formula	case	theory	remark	core-level P 2p binding-energy shift (relative to the perfect crystal) [eV]
gallium monophosphide	Ga_i defect, charge +3, atom: P with 5 Ga at 2.38 to 2.53 Å, 2.4 Å from the defect	HSE06 ΔSCF on r2SCAN geometries	such values missed their lab check, which had only other elements; one k-point can split like atoms by about 0.3 eV	1.23